MACE-MPA-0 (machine-learned potential) predicts that delta-titanium hydride (remark: doubtful: the cell is unstable against strain in DFT) has a bulk modulus of 162 GPa. As measured, TiH2 (phase not stated) has a bulk modulus of 142 GPa.